{"compound": "reaction Ru(CH2CHCHCH2)(PhEt)* + O* → Ru(CH2CHCCH2)(PhEt)* + OH* on Ru(10-15)", "system": "PhEt: ethylbenzene", "method": "rev-vdW-DF2", "remark": "this method puts whole depositions too far uphill", "reaction energy (each species adsorbed separately) [eV]": -1.05}